optB88-vdW+U run on copper rhodium chloride (Cu2RhCl6) in No. 148 finished: net spin moment = 0.11 μB/atom
optB88-vdW run on Y-Cu-Cd compound Y2Cu2Cd in No. 71 finished: near-Fermi-level density of states (DOS, window half-width ≈ 0.2 eV) = 0.823 states/eV per atom
AM05 run on zvyagintsevite (PbPd3) finished: near-Fermi-level density of states (DOS, window half-width ≈ 0.2 eV) = 0.345 states/eV per atom, average Fermi velocity = 2.055 10⁵ m/s
HSE06 run on ordered Mg0.5Cd0.5S in No. 156 finished: V/N = 24.1 A^3/atom
r2SCAN run on rhenium iron germanide (ReFe6Ge6) in No. 191 finished: V/N = 13.5 A^3/atom
PBEsol run on SiAl2C in No. 166 finished: theoretical energy band gap = 0.00 eV
HSE06 run on VCu3Se2Te2 in No. 160 finished: density ρ = 5.525 g/cm^3, average nearest-neighbor distance = 2.411 Å, lattice parameter a = 8.235 Å, lattice parameter c = 20.10 Å
rVV10 run on C6Cl2Sb2S4 in No. 14 finished: enthalpy of formation = 0.08 eV/atom
PBEsol run on potassium titanium tungsten nitride (K2TiWN4) in No. 82 finished: V/N = 17.2 A^3/atom
SevenNet-0 (machine-learned potential) run on Mn2AlIn in P4/mmm finished: lowest Γ-point phonon frequency excluding acoustic modes (imaginary reported as negative) = 102.6 1/cm
GW (G0W0@r2SCAN) run on ordered GaTe0.5S0.5 in No. 187, P3m1 chemical order, 0% hetero-pairs finished: theoretical energy band gap = 1.62 eV
TASK run on C14H24CoN2O15As4 in C2/c finished: net spin moment = 0.05 μB/atom
LDA run on C38H22 in No. 14, external pressure of 0.5 GPa finished: hole effective mass (harmonic mean over directions) = 2.794 m0
MS2 run on Ti2TaW6 in C2/m (remark: doubtful: it includes the strain energy of another functional's geometry) finished: enthalpy of formation = -0.05 eV/atom
r2SCAN run on Cd4ZnS5 in R3m, +1.6% biaxial strain in the (0001) plane finished: V/N = 24.7 A^3/atom
HSE06 run on Ir-Co-Ru compound Ir3Co4Ru in No. 8 finished: near-Fermi-level density of states (DOS, window half-width ≈ 0.2 eV) = 0.489 states/eV per atom, spin polarization ratio near the Fermi energy = 12.76 %, largest local spin magnetic moment μ_spin = 2.215 μ_B